DFT results

With PW91, we obtain for Sn3Ge5 (space group P3m1) (+2.25% uniaxial strain along [11-20]) a D(E) averaged from about 0.2 eV below to about 0.2 eV above EF of 0.121 states/eV per atom.

Calculations on Fe3Co2Ni (space group Cmmm) ((010)-plane biaxial strain: +0.75%) with PBE yield a D(E) averaged from about 0.2 eV below to about 0.2 eV above EF of 1.001 states/eV per atom, a spin polarization P close to the Fermi level of -71.86 %, a maximum site-projected spin moment of 2.759 Bohr magnetons, a strain energy Es of 1.060 meV per atom and a mean in-plane stress σ∥ (positive = tensile) of 2.201 GPa.

With SCAN, we obtain for K2ZrMoO6 (space group P4/mmm) a D(E) averaged from about 0.2 eV below to about 0.2 eV above EF of 0.105 states/eV per atom.

Calculations on hcp cadmium (space group P63/mmc) with WC yield a D(E) averaged from about 0.2 eV below to about 0.2 eV above EF of 0.270 states/eV per atom.

Calculations on AuGaTe2 (space group P-3m1) with LDA (VWN) yield a D(E) averaged from about 0.2 eV below to about 0.2 eV above EF of 0.456 states/eV per atom and an average vF of 7.182 10⁵ m/s.

Calculations on hcp palladium ((10-10)-plane biaxial strain: +1%) with PBE yield a D(E) averaged from about 0.2 eV below to about 0.2 eV above EF of 2.382 states/eV per atom, an average vF of 2.418 10⁵ m/s, a strain energy Es of 1.298 meV per atom and a mean in-plane stress σ∥ (positive = tensile) of 1.810 GPa.

With PBE, we obtain for MnFe2Co (space group R-3m) ([11-20] axis strained by +2%, remaining dimensions unchanged) (remark: doubtful) a D(E) averaged from about 0.2 eV below to about 0.2 eV above EF of 1.331 states/eV per atom, an average vF of 2.775 10⁵ m/s, a spin polarization P close to the Fermi level of -14.79 %, a maximum site-projected spin moment of 1.969 Bohr magnetons, a strain energy Es of 3.589 meV per atom and a stress along the uniaxial loading direction (positive for tension) of 5.136 GPa.

Calculations on B2 TaW with PBE yield a D(E) averaged from about 0.2 eV below to about 0.2 eV above EF of 0.731 states/eV per atom, an average vF of 6.771 10⁵ m/s, a VRH shear modulus G of 71.60 GPa, a Young's modulus (Voigt–Reuss–Hill average) of 195.9 GPa, a structural energy difference relative to the Cmmm form of -35.72 meV per atom and a ν_VRH of 0.368.